Calculated properties

Calculations on MgZrSe₂ (space group P6₃/mmc) with PBEsol yield a second-order elastic constant C33 of 167.1 GPa, a second-order elastic constant C44 of 65.27 GPa, a Hill-averaged Poisson ratio of 0.254, an isotropic aggregate V_P of 5.296 km/s, a v_t (polycrystal) of 3.043 km/s and a Debye temperature (elastic) of 372.0 K.